dissociation of adsorbed N$_{2}$O into adsorbed N$_{2}$ and O on CH$_{2}$CHCH$_{2}$-precovered Mo(110) (2.7 CH$_{2}$CHCH$_{2}$ per nm²), slab area 1.12 × 10⁻¹⁴ cm² per cell
functional: r2SCAN+rVV10//rev-vdW-DF2
remark: the same calculation in rev-vdW-DF2 missed its lab check on clean surfaces' barriers
reverse activation energy relative to the separately adsorbed products: 3.30 eV
energy of the activated complex relative to the reactant in the gas phase: -3.44 eV

the reaction SiClF3* → SiF3* + Cl* on Si-terminated tetragonal WSi2(112) precovered with 9.6 F per nm², 1.24 nm² cell
functional: r2SCAN+rVV10//rev-vdW-DF2
remark: the same calculation in rev-vdW-DF2 missed its lab check on clean surfaces' barriers; the surface itself rearranges; the layer rearranges into a higher form than its reference, and a lower one may exist; an adsorbed state may be short-lived; the barrier may be too high, as the path starts above the reactants' lowest state; may include a further rebuilding of the surface
reverse activation energy relative to the separately adsorbed products: 1.91 eV

SiH$_{2}$Cl$_{2}$(a) → SiH$_{2}$Cl(a) + Cl(a) on Si-terminated TaSi$_{2}$(10$\bar{1}$2) predosed to a coverage of 6.5 I atoms/nm², slab area 1.53 × 10⁻¹⁴ cm² per cell
functional: optB88-vdW//rev-vdW-DF2
remark: the same calculation in rev-vdW-DF2 missed its lab check on clean surfaces' barriers; the surface itself rearranges; an adsorbed state may be short-lived; the layer rearranges into a higher form than its reference, and a lower one may exist; the search may have missed a lower arrangement of the layer
reverse activation energy relative to the separately adsorbed products: 0.66 eV

Si$_{2}$H$_{6}$* → SiH$_{3}$SiH$_{2}$* + H* on the Ni-terminated (100) surface of δ-Ni$_{2}$Si (b < a < c setting) with 2.9 CH$_{2}$CHCH$_{2}$/nm² preadsorbed, slab area 1.05 × 10⁻¹⁴ cm² per cell
functional: optB88-vdW//rev-vdW-DF2
remark: the same calculation in rev-vdW-DF2 missed its lab check on clean surfaces' barriers; the layer rearranges into a higher form than its reference, and a lower one may exist; an adsorbate has partly split
reverse activation energy relative to the separately adsorbed products: 0.26 eV

SiH$_{2}$I$_{2}$* → SiHI$_{2}$* + H* on NbSi$_{2}$(10$\bar{1}$2), Si-terminated, 7.8 CH$_{3}$ nm⁻² precoverage, slab area 1.53 × 10⁻¹⁴ cm² per cell
functional: optB88-vdW//rev-vdW-DF2
remark: the same calculation in rev-vdW-DF2 missed its lab check on clean surfaces' barriers; the surface itself rearranges; the layer rearranges into a higher form than its reference, and a lower one may exist; an adsorbate has partly split; may include a further rebuilding of the surface
reverse activation energy relative to the separately adsorbed products: 1.46 eV

the reaction SiH3CH3* → SiH2CH3* + H* on Ni/Si-terminated NiSi(111) precovered with 6.9 Cl per nm², 1.16 nm² cell
functional: r2SCAN+rVV10//rev-vdW-DF2
remark: the same calculation in rev-vdW-DF2 missed its lab check on clean surfaces' barriers; the layer rearranges into a higher form than its reference, and a lower one may exist; the saddle has no imaginary mode on a rigid slab; the surface itself rearranges
reverse activation energy relative to the separately adsorbed products: 0.46 eV

the reaction SiH3Cl* → SiH3* + Cl* on Si-terminated Mo3Si(110) precovered with 5.9 I per nm², 1.35 nm² cell
functional: r2SCAN+rVV10//rev-vdW-DF2
remark: the same calculation in rev-vdW-DF2 missed its lab check on clean surfaces' barriers; an adsorbed state may be short-lived
reverse activation energy relative to the separately adsorbed products: 0.36 eV

reaction SiH$_{3}$Cl* → SiH$_{3}$* + Cl* on Ru/Si-terminated CsCl-type RuSi(110) with 3.1 PF$_{3}$ per nm² preadsorbed, slab area 0.97 × 10⁻¹⁴ cm² per cell
functional: RPBE//rev-vdW-DF2
remark: the barrier may be too high, as the path starts above the reactants' lowest state
reverse activation energy relative to the separately adsorbed products: 0.51 eV
energy of the activated complex relative to the reactant in the gas phase: 0.59 eV
transition-state destabilisation relative to the clean surface, both energies referenced to the gas (positive = less stable): 0.51 eV

SiH$_{3}$Cl* → SiH$_{3}$* + Cl* on CoSi$_{2}$(111), Si-terminated, 0.7 iPr-DAD nm⁻² precoverage, 1.49 nm² cell, iPr-dad: 1,4-diisopropyl-1,4-diazabutadiene
functional: RPBE//rev-vdW-DF2
reverse activation energy relative to the separately adsorbed products: 1.69 eV
energy of the activated complex relative to the reactant in the gas phase: 1.21 eV

the reaction AlH(CH3)2* → Al(CH3)2* + H* on Al-terminated θ-CuAl2(001) precovered with 2.2 dmap per nm², 1.83 nm² cell, dmap: 1-dimethylamino-2-propoxide
functional: rev-vdW-DF2
remark: this method missed its lab check on clean surfaces' barriers; the surface itself rearranges
reverse activation energy relative to the separately adsorbed products: 0.39 eV
energy of the activated complex relative to the reactant in the gas phase: -0.83 eV

the reaction Si3H8* → SiH3SiH2SiH2* + H* on Si-terminated MnP-type RhSi(011) (axes b < a < c) precovered with 4.4 CH2CHCH2 per nm², 1.58 nm² cell
functional: RPBE//rev-vdW-DF2
remark: a bond is so stretched that an adsorbate may be little more than its pieces; the layer rearranges into a higher form than its reference, and a lower one may exist
reverse activation energy relative to the separately adsorbed products: 2.62 eV

reaction Si$_{2}$H$_{6}$* → SiH$_{3}$SiH$_{2}$* + H* on Si-terminated tetragonal MoSi$_{2}$(112) precovered with 1.8 C$_{6}$H$_{6}$ per nm², slab area 1.65 × 10⁻¹⁴ cm² per cell
functional: RPBE//rev-vdW-DF2
remark: an adsorbed state may be short-lived; DFT didn't follow the whole path
reverse activation energy relative to the separately adsorbed products: 1.18 eV

H elimination from adsorbed CNH to adsorbed CN on Si-terminated IrSi(011) (lattice axes b < a < c) carrying 15.3 preadsorbed Si/nm², slab area 1.57 × 10⁻¹⁴ cm² per cell
functional: RPBE//rev-vdW-DF2
remark: the surface itself rearranges; the barrier may be far too high, as the path may not begin at the reactant's lowest pose; the layer is metastable
reverse activation energy relative to the separately adsorbed products: 1.52 eV

the reaction SiH3Cl* → SiH3* + Cl* on Co/Si-terminated CoSi(100) precovered with 4.3 PF3 per nm², 1.17 nm² cell
functional: rev-vdW-DF2
remark: this method missed its lab check on clean surfaces' barriers
reverse activation energy relative to the separately adsorbed products: 0.97 eV
energy of the activated complex relative to the reactant in the gas phase: -0.35 eV
transition-state destabilisation relative to the clean surface, both energies referenced to the gas (positive = less stable): 0.82 eV

CH$_{3}$C(C)NCCHN* → CH$_{3}$C(C)NC* + HCN* on the Al/Co-terminated CoAl(110) surface with 14.3 preadsorbed Al atoms/nm², slab area 0.91 × 10⁻¹⁴ cm² per cell
functional: r2SCAN+rVV10//rev-vdW-DF2
remark: the same calculation in rev-vdW-DF2 missed its lab check on clean surfaces' barriers; the barrier may be too high, as the path starts above the reactants' lowest state; the surface itself rearranges; the barrier may be too low, as DFT didn't follow the whole path; the slab's lower magnetic state isn't used
reverse activation energy relative to the separately adsorbed products: 0.77 eV
transition-state destabilisation relative to the clean surface, both energies referenced to the gas (positive = less stable): 0.82 eV

bond scission in Al(CH$_{3}$)$_{3}$* to give Al(CH$_{3}$)$_{2}$* and CH$_{3}$* on the NiAl(110) slab terminated by Al and Ni and precovered with nickel at 22.4 atoms/nm², slab area 0.94 × 10⁻¹⁴ cm² per cell
functional: rev-vdW-DF2
remark: this method missed its lab check on clean surfaces' barriers; an adsorbed state may be short-lived; the surface itself rearranges; the program warned about an electronic state; the layer rearranges into a lower form than its reference
reverse activation energy relative to the separately adsorbed products: 0.34 eV

the reaction CO2* → CO* + O* on Rh(111) precovered with 9.9 O per nm², 1.01 nm² cell
functional: r2SCAN+rVV10//rev-vdW-DF2
remark: the same calculation in rev-vdW-DF2 missed its lab check on clean surfaces' barriers; the layer rearranges into a higher form than its reference, and a lower one may exist; the search may have missed a lower arrangement of the layer; the slab's lower magnetic state isn't used
reverse activation energy relative to the separately adsorbed products: 1.36 eV

dissociation of adsorbed Si$_{2}$Cl$_{6}$ into adsorbed SiCl$_{2}$SiCl$_{3}$ and Cl on the Si-terminated (111) surface of C54-phase TiSi$_{2}$ with 8.8 preadsorbed Si atoms per nm², slab area 1.36 × 10⁻¹⁴ cm² per cell
functional: RPBE//rev-vdW-DF2
remark: DFT didn't follow the whole path
reverse activation energy relative to the separately adsorbed products: 1.38 eV
energy of the activated complex relative to the reactant in the gas phase: 1.32 eV
transition-state destabilisation relative to the clean surface, both energies referenced to the gas (positive = less stable): 0.05 eV

reaction CH3OH* → CH3* + OH* on Ir(111) precovered with 1.9 hfac per nm², 1.61 nm² cell, hfac: hexafluoroacetylacetonate
functional: optB88-vdW//rev-vdW-DF2
remark: the same calculation in rev-vdW-DF2 missed its lab check on clean surfaces' barriers; the layer rearranges into a higher form than its reference, and a lower one may exist
reverse activation energy relative to the separately adsorbed products: 1.86 eV

dissociation of adsorbed HCOOH into adsorbed HCOO and H on C$_{2}$H$_{5}$-precovered Ru(10$\bar{1}$5) (5.9 C$_{2}$H$_{5}$ per nm²), slab area 1.35 × 10⁻¹⁴ cm² per cell
functional: RPBE//rev-vdW-DF2
remark: the layer rearranges into a lower form than its reference; the layer rearranges into a higher form than its reference, and a lower one may exist; the layer has a lower arrangement that the search missed; the search may have missed a lower arrangement of the layer
reverse activation energy relative to the separately adsorbed products: 1.13 eV

the reaction SiH2I2* → SiH2I* + I* on Si-terminated NiSi2(111) precovered with 8.7 Cl per nm², 1.15 nm² cell
functional: rev-vdW-DF2
remark: this method missed its lab check on clean surfaces' barriers; the surface itself rearranges; the layer rearranges into a higher form than its reference, and a lower one may exist; an adsorbed state may be short-lived; the barrier may be too high, as the path starts above the reactants' lowest state
reverse activation energy relative to the separately adsorbed products: 0.99 eV

reaction Si2H6* + F* → SiH3SiH2* + HF* on Si-terminated PtSi(011) (axes b < a < c) precovered with 5.1 F per nm², slab area 1.58 × 10⁻¹⁴ cm² per cell
functional: optB88-vdW//rev-vdW-DF2
remark: the same calculation in rev-vdW-DF2 missed its lab check on clean surfaces' barriers; the surface itself rearranges; only an estimate, as no saddle converged
reverse activation energy relative to the separately adsorbed products: 1.18 eV

*AlH(CH$_{3}$)$_{2}$ decomposition to *AlH(CH$_{3}$) + *CH$_{3}$ over the Al-terminated (110) facet of Al$_{3}$Ti already covered by 15.0 F adatoms per nm², slab area 1.4 × 10⁻¹⁴ cm² per cell
functional: optB88-vdW//rev-vdW-DF2
remark: the same calculation in rev-vdW-DF2 missed its lab check on clean surfaces' barriers; the surface itself rearranges; the layer rearranges into a lower form than its reference; the layer has a lower arrangement that the search missed; the barrier may be too high, as the path starts above the reactants' lowest state; the saddle has no imaginary mode on a rigid slab; the layer rearranges into a higher form than its reference, and a lower one may exist; may include a further rebuilding of the surface; the saddle is mainly another motion than the bond's breaking
reverse activation energy relative to the separately adsorbed products: 2.98 eV

reaction Ta((CH3)3CN)* → Ta* + (CH3)3CN* on Al-terminated Al3Ta(110) precovered with 17.2 Al per nm², slab area 1.4 × 10⁻¹⁴ cm² per cell
functional: r2SCAN+rVV10//rev-vdW-DF2
remark: the same calculation in rev-vdW-DF2 missed its lab check on clean surfaces' barriers; the surface itself rearranges; an adsorbed state may be short-lived; the barrier may be far too high, as the path may not begin at the reactant's lowest pose; a lower path, on which other bonds change too, may exist; only an estimate, as no saddle converged
reverse activation energy relative to the separately adsorbed products: 2.14 eV